Simulation summary

According to ωB97M(2)//PBE0-D3(BJ), the gas-phase reaction Ga(nPr)Cl2 → GaHCl2 + propene (remark: the same calculation in ωB97M-V missed its lab check) has a one-step enthalpic barrier at 298 K of 178.9 kJ mol⁻¹. According to r2SCAN-D4//PBE0-D3(BJ), the gas-phase reaction TaI5 + SiH4 → TaHI4 + SiH3I (remark: not checked against measurements) has a one-step enthalpic barrier at 298 K, measured from the isolated reactants of 65.8 kJ mol⁻¹. According to CCSD(T)//PBE0-D3(BJ), the gas-phase reaction SiF3(OMe) → SiHF3 + HCHO (remark: not checked against measurements) has a one-step enthalpic barrier at 298 K of 345.9 kJ mol⁻¹. According to CCSD(T)//ωB97X-D3(BJ), the gas-phase reaction MoOF4 + cyclo[NHSiH2NHSiH2] → Mo(cyclo[NSiH2NHSiH2])(OH)F4 (second reactant: a molecular model of a silazane ring of two Si; surface modeled: silicon nitride) (remark: not checked against measurements; a structure keeps a stray imaginary mode; its basis overbinds saddles with such heavy atoms, so the barrier is probably too low) has a 298 K activation enthalpy for the singlet channel measured from the separated-reactant asymptote of 136.8 kJ mol⁻¹. According to ωB97M-V//ωB97X-D3(BJ), the gas-phase ligand exchange SiHCl3 + Si2H6 → SiH2Cl2 + SiH3SiH2Cl (remark: not checked against measurements) has a 298 K activation enthalpy for the singlet channel measured from the separated-reactant asymptote of 178.8 kJ mol⁻¹. At the PBE0-D3(BJ)//ωB97X-D3(BJ) level, the gas-phase reaction MoCl5 + HOSiH2OSiH2OH → Mo(OSiH2OSiH2OH)Cl4 + HCl (path: proton relay through the neighboring OH; second reactant: a molecular model of a pair of neighbouring silanols; surface modeled: silica) (remark: not checked against measurements; the direct proton transfer may be lower) shows an activation enthalpy at 298 K relative to the separated reactants on the doublet surface of -22.2 kJ mol⁻¹. At the CCSD(T)//PBE0-D3(BJ) level, the gas-phase reaction Al(iPr-amd)Cl2 → Al(CH3)Cl2 + CH3CH(CH3)NCNCH(CH3)CH3 (iPr-amd: N,N'-diisopropylacetamidinate) (remark: the same calculation in ωB97M-V missed its lab check on main-group barriers; the saddle lies below the separated products; a bond opens before this saddle, over an unknown barrier) shows an enthalpy barrier at 298 K for one step of 255.0 kJ mol⁻¹. At the ωB97M-V//PBE0-D3(BJ) level, the gas-phase reaction Pb(OEt)2 → Pb(OH)(OEt) + C2H4 (remark: not checked against measurements) shows a one-step enthalpic barrier at 298 K of 250.8 kJ mol⁻¹, an activation Gibbs energy ΔG‡ at 298 K and 1 bar for a single step of 250 kJ mol⁻¹, an activation Gibbs energy ΔG‡ at 500 K and 1 bar for a single step of 249 kJ mol⁻¹ and an activation Gibbs energy ΔG‡ at 700 K and 1 bar for a single step of 247 kJ mol⁻¹.